Calculated properties

| crystal | symmetry | functional | In–neighbour distance averaged over the 12 closest atoms [Å] |
|---|---|---|---|
| triclinic Al6 In1 Zn3 | #1 | DFT-PBEsol | 2.924 |